Calculated properties

formula, space group, system, lab value, functional, calculated E_gap [eV]
alpha-quartz GeO2, P3221, -, "band gap = 6.6 eV (hexagonal, quartz type)", TASK, 5.28
cubic O1 Zn1, F-43m, -1.5% biaxial strain parallel to (111), "unstrained O1 Zn1 (zinc blende, F-43m): band gap = 3.27 eV", DFT (LDA), 0.64
AgBiO3, R-3, -, optical gap = 0.8 eV (diffuse reflectance), DFT (PBE), 0.00
hexagonal Mo1 Te4 W1, P-6m2, -, -, HSEsol, 1.16